DFT results

Ge diffusion along the coincidence-site-lattice interface between Ir(111) and O-terminated α-quartz SiO₂(0001) (commensurate 13:4 interface supercell, rotated 13.9°, SiO₂ strained -0.4%/-0.4%) was studied in DFT-r2SCAN (remark: this method missed its lab check; an idealized interface; metastable, as the host can rebuild around the defect), where its energy of the Ge interstitial or interstitialcy above the most stable state of Ge there equals 0.00 eV.